Calculated properties

1. Ru (No. 225), Ca substituting for Ru at the (111) coherent twin boundary: RPBE on r2SCAN geometries (remark: not checked against measurements; the reference site may not be converged) segregation energy at the site closest to the fault plane (negative = bound) 0.485 eV, E_seg at the most stable site near the fault, negative for binding -0.143 eV
2. SiC (No. 186), Sc_Si at the (4,1) SF on (0001), 4H polytype, Zhdanov numbers counted towards the Si face, charge -1: PBEsol on rescaled r2SCAN geometries (VASP) (remark: not checked against measurements; uncertain by about 0.005 eV from the potential step across the fault) energy change on moving the guest from a bulk cubic site on its lower-energy side of the polar fault to the site nearest the fault plane (negative if bound) 0.184 eV, energy change on moving the guest from a bulk cubic site on its lower-energy side of the polar fault to the lowest-energy site near the fault (negative if bound) 0.090 eV